compound  symmetry  case  method  longest Co bond length in the first coordination shell [Å]  ⟨ε_⊥⟩ [%]
Al4Cu4NiCo  Cm  -1% uniaxial strain parallel to [001]  DFT-r2SCAN  2.702  0.298